Computed values

## KF2 in R-3m
r2SCAN+rVV10 results
largest local moment: 0.48 μ_B
magnetic polarization J: 0.25 T
E(lowest non-FM order) − E(FM): 0.0 meV per magnetic atom